Simulation summary

Q: What does r2SCAN give for the recoil ejection of SiCl from the surface of H-terminated Si(100)-(2×1) (initially one H per dimer atom) with 5.1 H atoms per nm² replaced by Cl (center-of-mass impulse on SiCl along the outward normal, with its Si atom 1.93 Å below the highest atom and 3 Si-Si bonds to the substrate, cell area 1.18 nm², T = 0 K) (remark: Bader's method divides the host's own bonds unreliably)?
A: The Bader charge of the kicked Si (before the kick) is 0.66 e and the mean Bader charge of the Si bonded to it (before the kick) is 0.27 e.